DFT results

Crystal	Space group	System	Theory	Result
URbO$_{3}$Cl	#11	ε_[100] = +3%, uniaxial	DFT-r2SCAN	lowest optical phonon at the zone centre (negative if imaginary) 38.77 cm⁻¹; mean electronic relative permittivity 3.285; long-wavelength refractive index (mean over directions) 1.813
Al$_{2}$Ti$_{6}$O	#164	-	DFT-PBEsol	lowest optical phonon at the zone centre (negative if imaginary) 82.19 cm⁻¹; reflectance at 589 nm 55.38 %; refractive index at 589 nm 3.052; extinction coefficient at 589 nm 3.307; refractive index at 193 nm 1.565; extinction coefficient at 193 nm 1.904
Al$_{8}$Pt$_{3}$CuRu$_{4}$	#139	-	PET-OMat-S (machine-learned potential)	lowest optical phonon at the zone centre (negative if imaginary) 86.49 cm⁻¹
Sc$_{2}$N$_{3}$	#164	in the U$_{2}$N$_{3}$ lattice	DFT-PBEsol	lowest optical phonon at the zone centre (negative if imaginary) -187.2 cm⁻¹